Q: What does r²SCAN+rVV10 give for the band of the bend of CH bonded to two C and Ru (the 4th highest in wavenumber of 4 such; 5 modes per cell) at the reacting site after the step N-H* + RuCp2 → N-Ru(C5H5)* + CpH on NH2/NH-terminated β-Si3N4(0001) (6.0 NH2 nm⁻², 6.0 NH nm⁻²) (1.5 nm² cell) (remark: the product may have lower forms)?
A: The contribution of the assigned motion to the band is 76 %.

Q: What does PBEsol on HSE06 geometries give for Ru on Si's site in 4H-SiC [P63mc] (4H polytype, charge -1, spin 1/2, on the hexagonal site of Si, about Cs symmetry, nucleus: C with 3 Si at 1.83 Å and 1 Ru at 2.07 Å, 2.07 Å from the atom with the most spin)?
A: The isotropic HFCC for ¹³C is 14.4 MHz, the b(¹³C) (where A∥ = a + 2b) is 6.51 MHz and the net spin within the atom's Voronoi cell is 0.079 electrons.

Task: estimate the optB88-vdW//rev-vdW-DF2 result for AlHI2 on the Al/Cu-terminated (101) facet of the θ phase of CuAl2 (remark: the same calculation in rev-vdW-DF2 missed its lab check).
Answer: energy of adsorption (negative = exothermic) -1.76 eV and formation energy E_f with respect to solid aluminum and gaseous HI and H2 -3.39 eV

Q: What does rev-vdW-DF2 give for the band of the O-H stretch of hydrogen-bonded OH bonded to two Hf (one mode per cell) at the reacting site after the step O-H* + SiH3(NSi2H6) → O-SiH3* + disilazane on hydroxylated m-HfO2(-111) with 2.3 terminal and 2.3 bridging OH groups per nm² (1.3 nm² cell) (remark: the product may have lower forms)?
A: The bond length averaged over the stretching bonds is 1.006 angstrom.

Task: estimate the r²SCAN+rVV10 result for layered hexagonal (held flat) Al0.75Sc0.25N with O on 6.25% of the anion sites and compensating vacancies on 2.08% of the cation sites (clamped to the wurtzite phase's (0001) plane at +1% biaxial strain, one quasi-random Al35Sc12N45O3 cell).
Answer: V per cation 20.24 Å3, unit-cell c/a ratio 1.357 and in-plane film stress, averaged over the two in-plane directions (tensile > 0) -20.5 GPa

Q: What does HSE06 ΔSCF on r²SCAN+rVV10 geometries give for an N atom (bonded to 2 H and C, and to Cu of the surface) of intact adsorbed aniline on pristine Cu2O (111) facet (coverage 0.81 per nm²) (remark: not checked against measurements; another termination may be more stable; the surface is metastable, as it has a lower form; includes a rearrangement of the slab)?
A: The shift in nitrogen 1s binding energy from that of nitrogen bonded to 2 H and C in gaseous aniline is 0.97 eV.

Task: estimate the hybrid DFT (HSE06) result for the (Li_Ga–H_i) defect complex in hexagonal gallium nitride (charge 0, spin 1/2, about Cs symmetry, nucleus: Ga with 4 N at 1.94 to 1.95 Å, 4.76 Å from the atom with the most spin, mean of 2 alike).
Answer: e²qQ/h for ⁶⁹Ga -3.53 MHz, asymmetry parameter η 0.89, net spin within the atom's Voronoi cell 0.002 electrons, N_p↑ − N_p↓ in the atom's PAW sphere 0.003 electrons and d contribution to the site's PAW-sphere spin magnetisation 0.001 electrons

Q: What does PBE0-D3(BJ)//ωB97X-D3(BJ) give for the MoCl4···SiHCl3 precursor complex on the gas-phase oxidative-addition pathway to MoH(SiCl3)Cl4 (triplet) (remark: not checked against measurements)?
A: The H − H(separated reactants) at 298 K is -12.2 kJ mol⁻¹.

Task: estimate the rev-vdW-DF2 result for atomic H adsorbed on Si-terminated PtSi(011) (axes b < a < c) precovered with 7.6 Pt per nm² (1.58 nm² cell) (remark: the surface itself rearranges; the layer rearranges into a lower form than its reference).
Answer: d(H_ads–Pt_surf), shortest 1.59 angstrom

Task: estimate the rev-vdW-DF2 result for an ordered monolayer of the carboxylic acid C7HF5O2 (R-COOH → RCOO* + ½ H2, R = pentafluorophenyl) on bare Ir(111) substrate (2.62 molecules per nm², 1 per cell) (remark: not checked against measurements; a thicker slab probably binds a little more strongly).
Answer: reaction energy per molecule relative to the uncoated surface and gas-phase molecules (negative = favorable) -1.10 eV and ΔE_rxn per unit area (vs uncoated surface + gas, negative if exothermic) -2.9 eV/nm²

Q: What does ωB97M-V/SMD//B3LYP-D4 with no outer waters give for the water-solvated [Sb(H3SiO4)2(OH)(H2O)] complex (seesaw, singlet, ligand bound by 2 O, protonated at O ×6; ligand, in any protonation state: silicate)?
A: The intrinsic atomic orbital (IAO) charge of the Sb atom is 1.67 e, the mean IAO partial charge per coordinated H3SiO4 is -0.62 e, the net charge of the coordinated OH group in the intrinsic atomic orbital basis is -0.49 e, the IAO charge on the water ligand is 0.05 e and the IAO charge on the most positive H is 0.429 e.

Task: estimate the binary-encounter-Bethe (BEB) theory on G0W0 levels//ωB97X-D3(BJ) result for gaseous SnH3 (name: tin trihydride) (remark: not checked against measurements).
Answer: energy of the electron-impact ionisation cross-section maximum 51 eV

Task: estimate the r²SCAN + harmonic transition-state theory result for F migration by the interstitial mechanism in TiB2 [P6/mmm] (in the fastest direction, within the (001) plane) (remark: not checked against measurements; most of the impurity would be trapped at vacancies, so a measured diffusivity would be lower).
Answer: log₁₀ D (D in m²/s) at 100 °C -22.6, log₁₀ D (D in m²/s) at 400 °C -15.4, log₁₀ D (D in m²/s) at 800 °C -12.0, diffusion activation energy Q (from the slope of the Arrhenius plot at 400 °C) 1.20 eV and base-10 logarithm of the Arrhenius prefactor for diffusion in m²/s at 400 °C -6.3

Task: estimate the r²SCAN on HSE06 geometries result for the (S_O–V_Zn) defect complex in wurtzite zinc oxide [P63mc, no. 186] (charge -1, spin 1/2, about Cs symmetry, nucleus: O with 4 Zn at 1.96 to 1.98 Å, 3.48 Å from the atom with the most spin, mean of 2 alike) (remark: this charge is never the stable one).
Answer: ¹⁷O NQCC -0.51 MHz and net spin within the atom's Voronoi cell 0.015 electrons

Task: estimate the RPBE//rev-vdW-DF2 result for the decomposition of surface-bound CH3CH2CH2CH3 to surface-bound CH3CH2CH2CH2 and hydrogen adatom on Rh(100).
Answer: transition-state energy referenced to the vapor-phase reactant 1.04 eV

Q: What does PBEsol on HSE06 geometries give for C on Al's site next to Zn on Al's site in alpha-Al2O3 [R-3c] (charge +2, spin 1, about C1 symmetry, nucleus: Al with 6 O at 1.79 to 2.00 Å, 3.32 Å from the atom with the most spin)?
A: The aluminum-27 nuclear quadrupole coupling eQV_zz/h is -3.83 MHz and the net spin within the atom's Voronoi cell is -0.004 electrons.

Q: What does r²SCAN+rVV10 give for an SnS-type monolayer of Sn2SeTe (Sn and Se above, Sn and Te below) (uniform polarization reversal at fixed lattice, s is the path length over all atoms) (remark: not checked against measurements)?
A: The total energy at path coordinate s = 0.1 Å referenced to the starting point is 7.4 meV per 4-atom cell, the total energy at path coordinate s = 0.2 Å referenced to the starting point is 29.9 meV per 4-atom cell, the total energy at path coordinate s = 0.32 Å referenced to the starting point is 54.0 meV per 4-atom cell, the total energy at path coordinate s = 0.42 Å referenced to the starting point is 67.7 meV per 4-atom cell and the total energy at path coordinate s = 0.52 Å referenced to the starting point is 71.3 meV per 4-atom cell.

Q: What does rev-vdW-DF2 give for the reaction TiCpCl3* + Si* → TiCpCl2* + SiCl* on Si-terminated C54-TiSi2(111) precovered with 8.8 Si per nm² (1.82 nm² cell) (remark: this method missed its lab check on clean surfaces' barriers; the saddle has no imaginary mode on a rigid slab; the surface itself rearranges; the search may have missed a lower arrangement of the layer; the clean surface's cell may differ in width; the clean surface's value is doubtful)?
A: The ΔE_TS relative to the clean surface (gas-phase reference for both) is 0.29 eV.

Task: estimate the r²SCAN+rVV10 on rescaled r²SCAN geometries result for N_i in orthorhombic dimolybdenum carbide [Pbcn, no. 60] (most stable site, N taken from NH3 with release of H2) (remark: not checked against measurements; the lowest interstitial has a host atom off its site, which may take a high barrier to reach; in the undisturbed crystal it would dissolve less, bind to vacancies more strongly and perhaps move faster).
Answer: dissolution energy neglecting zero-point vibrations 1.48 eV and E_sol incl. r2SCAN ZPE 1.06 eV

Task: estimate the DD-PBE0 on HSE06 geometries result for the (Hf_Si–Zr_Si) defect complex in α-quartz silica (charge -1, spin 1/2, about C1 symmetry) (remark: a lower, rearranged state exists).
Answer: sum of Hf atomic spin populations 0.22 electrons, sum of O atomic spin populations 0.31 electrons, sum of Si atomic spin populations 0.01 electrons and sum of Zr atomic spin populations 0.46 electrons

Q: What does HSE06 ΔSCF on r²SCAN+rVV10 geometries give for an N atom (bonded to 2 C and Zr) of intact adsorbed ZrCp(NMe2)3 on hydroxylated m-ZrO2(-111) at a bridging OH coverage of 4.5 nm⁻² (coverage 0.75 per nm²) (remark: its lab check passed, but had no case like this; partly dissociated, with a bond stretched by over 18%; a bond of the surface opens)?
A: The N 1s core ionization energy (relative to the vacuum level of the surface with no adsorbate, calibrated using one experimental peak) is 401.94 eV.

Task: estimate the BEEF-vdW on rescaled rev-vdW-DF2 geometries result for inward diffusion of B at the Si-terminated MnP-type RhSi(011) surface (axes b < a < c, 1.3 B atoms/nm², from its most stable site on the surface to that up to 2.15 Å deep) (remark: not checked against measurements).
Answer: E_a (overall, without ZPE) 0.57 eV

Task: estimate the DD-RSH-CAM result for Ti_i in zinc-blende ZnS [F-43m, no. 216] (remark: a lower state may be missing; less sure for a partly filled d or f shell; the guest may have taken a host atom's site; this method missed its lab check).
Answer: (+/0) CTL above the VBM 3.94 eV and (+/0) CTL below the CBM 0.16 eV

Q: What does HSE06 on r²SCAN geometries give for an In atom (bonded to 6 O; 3.92 Å from the defect) at two interstitial H from a split H2 (charge 0; as one H on metal and a hydroxyl; the metals nearest to either H are In at 1.8 Å, Ga at 2.3 Å, In at 2.7 Å, In at 2.7 Å and In at 2.8 Å) in amorphous In-Ga oxide (In:Ga = 1:1) (remark: such values missed their lab check, which had only other elements; a learned potential made the glass)?
A: The C_Q (e²qQ/h) of ¹¹⁵In is -488 MHz.

Q: What does DFT (r2SCAN) give for hexagonal tungsten carbide [P-6m2, no. 187] (WC-type structure, in biaxial tension in (0001), equal strains in the plane, free along its normal)?
A: The initial slope of the equibiaxial stress–strain curve is 919 GPa.

Q: What does HSE06 (partly with r²SCAN force constants) + T-matrix give for Br on Si's site in diamond cubic Si [Fd-3m] (charge +1) (remark: not checked against measurements; rough, as its electronic state depends on the k-points)?
A: The ν_res, lowest resonant scattering frequency of phonons, sharp or broad, from phase shifts is 2.0 THz.

Task: estimate the DFT (r2SCAN) result for the (Ti_Ga–V_O) defect complex in β-gallium(III) oxide (on the Ga site with 6 O neighbours at a mean 2.00 Å and the O site with 3 Ga neighbours at a mean 1.87 Å, net spin 0 μB at charge +1 and 1 μB at charge 0) (remark: the pair isn't bound at some charges; from an extrapolated curve; such barriers missed their lab check, and real ones can be far lower).
Answer: classical electron capture barrier at charge +1 from the configuration coordinate diagram 0.14 eV and Marcus-theory energy barrier to electron capture, initial charge +1 0.14 eV

Q: What does r²SCAN+rVV10 give for centrosymmetric orthorhombic (Pbcn) Hf0.5Zr0.5O2 with Al dopants on 6.25% and Ta dopants on 6.25% of the metal sites (clamped to the polar phase's (001) plane at 0% biaxial strain, in its own lowest orientation, one quasi-random Hf14Zr14Al2Ta2O64 cell)?
A: The Bader charge of Al (average) is 2.60 e, the Bader charge of Hf (average) is 2.74 e, the Bader charge of Zr (average) is 2.71 e, the Bader charge of Ta (average) is 3.05 e and the Bader charge of O (average) is -1.37 e.

Task: estimate the hybrid DFT (HSE06) result for interstitial H near the interface of Si3N4 on Si(111) (5.8 Å into the Si from interface 1, bonded to 2 Si at charge +1, bonded to 1 Si at charge -1) (remark: one site in one model; a metastable level; this method missed its lab check).
Answer: vertical transition level relative to the Si valence band maximum, q = 0 → +1 0.82 eV, structural relaxation energy after vertical charging, q = 0 to q = +1 0.09 eV and configuration coordinate displacement ΔQ for the +1/0 transition 1.0 amu^½ Å

Q: What does RPBE//rev-vdW-DF2 give for the SiIN(C(CH3)(NCH3))(CH3) adsorbate on Co–Si-terminated CoSi2(110) (remark: the same calculation in rev-vdW-DF2 missed its lab check)?
A: The ΔE_form against gas-phase CH4, NH3, SiH4, HI and H2 is 4.26 eV.

Task: estimate the rev-vdW-DF2 result for atomic H adsorbed on Co/Si-terminated CoSi(100) precovered with 1.3 iPr-amd per nm² (1.56 nm² cell, iPr-amd: N,N'-diisopropylacetamidinate) (remark: this method missed its lab check on clean surfaces).
Answer: E_f [reference species: H2(g)] -0.25 eV

Task: estimate the optB88-vdW on rev-vdW-DF2 geometries result for an ordered monolayer of the alkyne C20H38 (C-H* + R-C≡CH → C-CH=CHR*, R = octadecyl) on diamond(111) fully terminated by H, one H per top-layer C atom (remark: this kind of calculation missed its lab check).
Answer: packing density with the lowest energy per molecule among 3.65, 4.56 and 5.21 5.21 molecules/nm²